Calculated properties

We ran vdW-DF3-opt1 on Cd6 O5 S1 in R3 (remark: doubtful: it includes the strain energy of another functional's geometry) and found that its mixing enthalpy with respect to P63mc CdO and P63mc CdS is 22.67 meV/atom.